Calculated properties

According to BEEF-vdW, Fr₂Ag₅AuS₄ [C2/m, monoclinic] has an E_form of -0.52 eV atom⁻¹.
According to MACE-MPA-0 (machine-learned potential), TaMoVCrC₂ [P4mm, tetragonal] has an E_form of -0.31 eV atom⁻¹.
At the DFT-PBEsol level, Mn₂RuSi [Pmmm, orthorhombic] (remark: doubtful) shows an E_form of -0.35 eV atom⁻¹.
At the MS1 level, GaB₃As₃P [P3m1, trigonal] shows an E_form of -0.05 eV atom⁻¹.
At the vdW-DF-cx level, Cd₂N₂SeS₅ [P1, triclinic] (remark: doubtful: it includes the strain energy of another functional's geometry) shows an E_form of -0.01 eV atom⁻¹.
At the PET-MAD-S 1.6 (machine-learned potential) level, Fr₂NbSeI₅ [I4mm, tetragonal] shows an E_form of -1.30 eV atom⁻¹.
At the DFT-HSE06 level, SnO₂ (stannic oxide) [I4̄, tetragonal] shows an E_form of -1.30 eV atom⁻¹. In experiments on SnO2 (P42/mnm), the formation enthalpy is -577.6 kJ/mol (298 K).
According to DFT-PBEsol, NiPbF₆ [R3̄, rhombohedral] has an E_form of -1.82 eV atom⁻¹.